Computed values

Task: estimate the HSE06 result for substitutional Ga on the In site complexed with substitutional C on the O site in bixbyite indium oxide (charge +3, spin 1/2, on the In site with 6 O at a mean 2.19 Å, about C1 symmetry, nucleus: In with 5 O at 2.09 to 2.31 Å, 3.4 Å from the atom with the most spin) (remark: probably depends on the cell's size).
Answer: indium-115 quadrupole coupling constant eQV_zz/h 224 MHz, η 0.88, spin-up minus spin-down electron count in the atom's Voronoi cell 0.011 electrons, integrated s spin density inside the atomic PAW sphere 0.008 electrons and local p-channel spin population (PAW-sphere projection) 0.001 electrons